DFT results

With r²SCAN, we obtain for BaPd5Sb3 (space group Cmcm) (no spin) an E_f of -0.69 eV per atom.
With r2SCAN+rVV10, we obtain for ordered Hf0.5Zr0.5I2 (space group Pmn21) an E_f of -0.95 eV per atom.
Calculations on NaMnFeF7 (space group C2/c) with r2SCAN+U yield an E_f of -2.74 eV per atom.
With r2SCAN+rVV10, we obtain for Ra3MnS5 (space group P63/m) an E_f of -1.79 eV per atom.
With HSEsol, we obtain for MgBeSiC2 (space group P3m1) an E_f of -0.14 eV per atom.
Calculations on Y6Cu3Si7Br2 (space group P3m1) with PBE yield an E_f of -0.87 eV per atom.
Calculations on ZnIn2Br4 (space group P21) with PBE yield an E_f of -0.79 eV per atom.
Calculations on Lu2Ni12Si5 (space group R-3m) with r²SCAN yield an E_f of -0.46 eV per atom.
With PBE, we obtain for RbBF4 (space group F-43m) an E_f of -3.00 eV per atom. As measured, RbBF4 (Pnma) has a formation enthalpy of -1880 kJ/mol.
With r2SCAN+rVV10, we obtain for TlC3F (space group R-3m) an E_f of -0.71 eV per atom.
With r²SCAN, we obtain for C14 NbCo2 an E_f of -0.07 eV per atom. In the lab, NbCo2 (Fd-3m) shows a formation enthalpy of -13.7 kcal/mol, or -0.198 eV/atom (298 K).
Calculations on Li4BaS3 (space group I-42m) with r²SCAN yield an E_f of -1.37 eV per atom.
With PBE, we obtain for HB3O5 (space group Pc) an E_f of -2.06 eV per atom.
Calculations on Lu2Ni8Be9 (space group R-3m) with r²SCAN yield an E_f of -0.34 eV per atom.
With r²SCAN, we obtain for K2Cd(N3)4 (space group I-42m) an E_f of 0.17 eV per atom.
Calculations on Li2Ni3F8 (space group P63mc) with r2SCAN+U yield an E_f of -2.54 eV per atom.
With r²SCAN, we obtain for Li3Ag2F12 (space group Cmm2) an E_f of -1.71 eV per atom.
Calculations on Cs3(OH)3·2H2O (space group Cm) with r2SCAN+rVV10 yield an E_f of -1.35 eV per atom.
Calculations on CaBi2Te2Se2 (space group R-3m) with rev-vdW-DF2 yield an E_f of -0.78 eV per atom.
Calculations on BiSb3O4Br4 (space group Amm2) with r2SCAN+D4 yield an E_f of -1.14 eV per atom.
Calculations on corrosive sublimate (space group Pnma) with rev-vdW-DF2 yield an E_f of -0.73 eV per atom. In experiments on it, the formation enthalpy is -224.3 kJ/mol, or -0.7749 eV/atom (orthorhombic).
With PBE, we obtain for ZrFeSb (space group F-43m) an E_f of -0.45 eV per atom.
Calculations on KAlCr2O8 (space group R-3) with r²SCAN yield an E_f of -2.21 eV per atom.
With r²SCAN, we obtain for Cr4GeS8 (space group F-43m) an E_f of -0.88 eV per atom.